Simulation summary

[rev-vdW-DF2 on r²SCAN+rVV10 geometries] amorphous SiO_x (x = 1.75) in a supercell of composition Si40O70, one HF molecule, at one cell's bottleneck, in a ring of 8 Si and 7 O atoms, centred 2.48 Å from the nearest atom of the undisturbed glass, closest contact H to O 1.66 Å (remark: not checked against measurements; the glass is a bond-switching model): barrier to permeation (highest point of the easiest path through the glass, relative to the free gas) = -0.07 eV, barrier to diffusion (highest point of the easiest path through the glass, relative to the lowest site) = 0.35 eV
[PBE0-D3(BJ) on r²SCAN+rVV10 geometries] normal-density amorphous SiO2 generated by bond switching, one Cl2 molecule, at one cell's bottleneck, in a ring of 8 Si and 8 O atoms, centred 2.08 Å from the nearest atom of the undisturbed glass, closest contact Cl to O 2.68 Å (remark: not checked against measurements; the glass is a bond-switching model): barrier to permeation (highest point of the easiest path through the glass, relative to the free gas) = 1.58 eV, barrier to diffusion (highest point of the easiest path through the glass, relative to the lowest site) = 2.04 eV